{"formula": "reaction 1/2 [RhCl(CO)2]2(g) + 1/2 H2O(g) → Rh(s) + 1/2 CO2(g) + 3/2 CO(g) + HCl(g)", "xc": "ωB97M-V with measured sublimation enthalpies", "remark": "this method missed its lab check", "reaction enthalpy at 298 K [eV]": 0.32}
{"formula": "the reaction Ir(CH2CHCHCH2)Cp(g) + 9 (CH3)2NNH2(g) → Ir(s) + 9 CH3NCH2(g) + 9 HCN(g) + 29/2 H2(g)", "xc": "ωB97M(2) with measured sublimation enthalpies", "remark": "the same calculation in ωB97M-V missed its lab check", "reaction enthalpy at 298 K [eV]": 10.99}
{"formula": "the reaction RhF6(g) + 5 SiH2I2(g) → RhSi(s) + 3/2 SiF4(g) + 5/2 SiI4(g) + 5 H2(g)", "xc": "ωB97M(2) with measured sublimation enthalpies and rev-vdW-DF2's formation energy of the solid", "remark": "the same calculation in ωB97M-V missed its lab check", "reaction enthalpy at 298 K [eV]": -19.48}
{"formula": "reaction Al(CH3)3(g) + 1/3 [CuI]3(g) → Cu(s) + Al(CH3)2I(g) + CH3(g)", "xc": "ωB97M(2) with measured sublimation enthalpies", "remark": "the same calculation in ωB97M-V missed its lab check", "reaction enthalpy at 298 K [eV]": 1.17}